PBEsol+SOC predicts that MgAuAg (I4mm, No. 107) has a density of states within about 0.2 eV of the Fermi level of 0.300 states/eV per atom.
r2SCAN predicts that Y2ZnIn (Fm-3m) has a density of states within about 0.2 eV of the Fermi level of 0.632 states/eV per atom, a mean Fermi velocity of 3.806 10⁵ m/s and an energy relative to the P4/mmm structure of 13.81 meV/atom.
HISS predicts that W3Co2Al3 (P-62m, No. 189) (+1.2% biaxial strain in the (11-20) plane) has a density of states within about 0.2 eV of the Fermi level of 0.311 states/eV per atom, an energy relative to the unstrained cell of 4.211 meV/atom and a mean in-plane stress, positive in tension of 4.216 GPa.
r2SCAN gives YRu2GeC (Cmcm, No. 63) a density of states within about 0.2 eV of the Fermi level of 0.481 states/eV per atom.
HSE06 predicts that V3Cr3Sb2 (R32, No. 155) (at 10 GPa) (remark: doubtful: the average over energy may be far from the value at the Fermi level itself, and can even change the other way) has a density of states within about 0.2 eV of the Fermi level of 0.466 states/eV per atom.
PBEsol gives Ta2Zn2C (R-3m, No. 166) a density of states within about 0.2 eV of the Fermi level of 0.402 states/eV per atom, a shear modulus (Hill average) of 39.17 GPa, a Young's modulus (Hill average) of 107.8 GPa, an elastic constant C11 of 264.1 GPa, an elastic constant C12 of 138.4 GPa and an elastic constant C13 of 76.29 GPa.
HSE06 predicts that CuTi2Sb3 (P-4m2, No. 115) (+5.4% shear strain between [100] and [001]) has a density of states within about 0.2 eV of the Fermi level of 0.382 states/eV per atom.
r²SCAN-L gives ordered Sr0.5Ca0.5PdAl2Si (C2, No. 5) a density of states within about 0.2 eV of the Fermi level of 0.279 states/eV per atom.